Calculated properties

DFT-HSE06 predicts that LaRuIrP2 [No. 119] has an atomic volume of 17.7 Å³ per atom.

DFT (LDA) gives a (10-10) slab of Cs2BiF6 [No. 164] (film thickness 16.8 Å) (remark: doubtful: it includes the strain energy of another functional's geometry) a γ_surf of 0.23 J/m².

DFT-PBEsol gives RhAg2Zn5 [I4/mmm] a bulk elastic modulus of 131 GPa.

PBEsol+DMFT predicts that FePO4 (iron phosphate) [No. 20] (remark: not the ground state) has a largest screened d-shell local moment in the paramagnetic phase of 4.706 μB and a maximum equal-time d-shell moment of 4.733 μB.

EAM (force field) gives TiTa [No. 65] an atomic volume of 17.9 Å³ per atom.

DFT-PBEsol gives Y6NiSb2 [P-62m] a mean density of states in a window of roughly ±0.4 eV centred on E_F of 1.217 states/eV per atom, a spin polarization around the Fermi energy of 0.32 % and a largest atomic spin magnetic moment of 0.063 μB.

SOGGA gives a (11-20) slab of BaLaAu4 [No. 191] (film thickness 4.8 Å) (remark: doubtful: it includes the strain energy of another functional's geometry) a γ_surf of 0.95 J/m².

WC predicts that a Bi_Pt center in pyrite-type platinum pernitride (1 in every 8 substituted) (remark: doubtful) has a total spin moment per cell of 0.366 μB and a largest atomic spin magnetic moment of 0.033 μB.

DFT-HSE06 predicts that a (11-20) slab of CdHg3S2Te2 [No. 160] (film thickness 10.9 Å) has a calculated band-gap energy of 1.25 eV.

HSE06+D3(BJ) predicts that a Br_Cl center in Hg3As2Cl2 [No. 2] (1 in every 10 substituted) has a calculated widest DOS gap near the Fermi level E_F of 1.138 eV and a calculated HOMO-LUMO gap of 1.138 eV.

DFT-PBEsol predicts that Ga substituting for Li in Li2BaMg2Si2 [R-3m] (1 in 14) has a mean density of states in a window of roughly ±0.4 eV centred on E_F of 0.186 states/eV per atom.

DFT-r2SCAN gives Ca2La2Ru [P2/m] a mean density of states in a window of roughly ±0.4 eV centred on E_F of 0.906 states/eV per atom.

DFT (LDA) gives a (100) slab of HfMn2P2 [No. 139] (film thickness 7.6 Å) (remark: doubtful) a work function of 4.70 eV.

DFT (LDA) gives a (11-20) slab of Ag4Al3 [No. 166] (film thickness 7.2 Å) a work function of 4.20 eV.

DFT-r2SCAN gives a (110) slab of TaNbMoMn [No. 216] (film thickness 4.4 Å) (remark: doubtful) a mean density of states in a window of roughly ±0.2 eV centred on E_F of 1.177 states/eV per atom.

r2SCAN+SOC predicts that Ca3PdIn3Ge2 [No. 189] has a calculated band-gap energy of 0.00 eV.

DFT-PBEsol predicts that a (110) slab of MnP-type tungsten phosphide [No. 62] (film thickness 5.6 Å) has a γ_surf of 2.57 J/m².

DFT-HSE06 gives a (010) slab of Ag2GeS2Te [No. 44] (film thickness 17.8 Å) a nearest-neighbor distance averaged over all atoms of 2.377 angstrom, a slab thickness between the outermost nuclei of 15.97 angstrom and a minimum interatomic distance of 2.173 angstrom.

DFT (LDA) gives Mg9LaSc2 [No. 12] a mean density of states in a window of roughly ±0.4 eV centred on E_F of 0.882 states/eV per atom.

DFT (LDA) predicts that A15 Nb3Al [Pm-3n] has a mean density of states in a window of roughly ±0.4 eV centred on E_F of 1.288 states/eV per atom.

DFT (LDA) gives CoNiCu2 [No. 166] a magnetic moment of 0.42 μ_B/atom.

AM05 predicts that a neutral vanadium-on-silver antisite defect in KAg2VO4 [No. 121] (32-atom simulation cell, with respect to the elemental phases) (remark: doubtful: it includes the strain energy of another functional's geometry) has a defect formation enthalpy ΔH_f of -1.10 eV.

DFT-r2SCAN gives a neutral v_Al center (next to 9 Al and 3 Cu) in CoCu2Al3 [No. 156] (supercell of 54 atoms) a mean outward relaxation of the nearest neighbours around the defect of -0.025 angstrom and a maximum change in position of a host atom of 0.044 angstrom.

rev-vdW-DF2 predicts that Hf2GaN [No. 194] has a mean density of states in a window of roughly ±0.2 eV centred on E_F of 0.298 states/eV per atom.

DFT-HSE06 gives a (110) slab of Rb2HgO2 [No. 139] (film thickness 11.6 Å) a calculated minimum direct band gap of 3.490 eV.

DFT-r2SCAN gives the (010) surface of Sc2InAl2N5 [Imm2] (8.8 Å film) a calculated band-gap energy of 1.94 eV.

r2SCAN+rVV10 predicts that a P_Te center (site 1 of 4) in Cd5Hg3Se4Te4 [No. 6] (1 in every 8 substituted) has a substitution energy E_sub of 1.62 eV.

DFT-PBEsol predicts that Ru substituting for Si in FeSi2 [P4/mmm] (1 in 16) has a mean density of states in a window of roughly ±0.4 eV centred on E_F of 0.457 states/eV per atom.

DFT (LDA) predicts that a Br_Se center in CdZn4S4Se [No. 119] (1 in every 5 substituted) (remark: doubtful: it includes the strain energy of another functional's geometry) has a substitution energy E_sub of 0.96 eV.

DFT-HSE06 gives HfZrPd4In2 [No. 187] a mean density of states in a window of roughly ±0.2 eV centred on E_F of 0.489 states/eV per atom.

DFT (LDA) gives a (001)-oriented slab of HfTaSi (film thickness ~7 Å, plane indexed on the ordered lattice) a mean density of states in a window of roughly ±0.2 eV centred on E_F of 0.564 states/eV per atom.

DFT-PBEsol gives a (101) slab of Tl2MnCl2Br4 [No. 139] (film thickness 17.1 Å) an electron affinity of 5.71 eV.